bulk ZrF4 in C2/c, etch reaction ZrF4(s) + 2 HNMe2(g) → ZrF2(NMe2)2(g) + 2 HF(g) | rev-vdW-DF2//r²SCAN+rVV10 (remark: only r2SCAN+rVV10 has a lab check's verdict) | overall reaction energy per atom removed 4.11 eV
monoclinic ZrO2, In replacing Zr (In_Zr), net spin 1 μB at charge 0 and 0 μB at charge -1 | DFT-HSE06 (remark: the same atoms are lower as another defect) | mass-weighted displacement ΔQ between the charge states (0/-1) 2.69 amu^½ Å | largest displacement of an atom between the charge states (0/-1) 0.24 Å
originally adsorbate-free NiSi(010) (space group setting Pnma, shortest cell edge b) after an uptake of 10.6 F atoms/nm², 1.13 nm² cell | r²SCAN+rVV10 (remark: a rebuilt layer, which a real surface needn't reach; from a provisional projection; the starting surface has a lower form) | mean F-Si ICOHP (added F bonded to 1 Si) -8.32 eV | mean F-Si bond order ICOBI (added F bonded to 1 Si) 0.65
excess Rh atom in non-crystalline Ta39Al14N47, relaxed from the largest voids, mean over sites | DFT-r2SCAN (remark: this method missed its lab check; a learned potential made the glass; a lower path may be missing; single hops understate the barrier to diffusion) | barrier of the easiest single hop 1.42 eV | solution energy at the easiest hop's saddle (against bulk Rh) 2.11 eV